DFT results

Crystal, Symmetry, observed, Theory, Calculated bandgap [eV]
TeSO4, Ima2, -, HSE06, 4.35
Ti4V2Ga3C3, C2/c, -, r2SCAN, 0.00
Zn2GaO2N, Cmc21, -, HSE06, 2.64
InAlSe2, C2/m, -, HSE06, 0.00
RbSb, P212121, band gap = 0.88 eV, HSE06, 1.13
Sc5RhZn4, P4/mmm, -, r2SCAN, 0.00
C10H6Cl6HgN2, P-4b2, -, HSE06, 4.14
Sc4AuGa12, Im-3m, -, r2SCAN, 0.00
BaCu2Si, Pmmn, -, HSE06, 0.00
C8H18Cl3FeN2O6, C2, -, r2SCAN+U+rVV10, 2.49
CsSc3F10, Pmma, -, HSE06, 8.10
Sr3Sn2S7, Pbam, -, HSE06, 1.21
Na2MgNpSe4, P2/m, -, r2SCAN, 1.09
CrTiMoO6, P42nm, -, HSE06, 1.55
MnTaO4, P-1, -, GW (G0W0@r2SCAN), 2.32
NaTiBr4, P2/m, -, HSE06, 2.81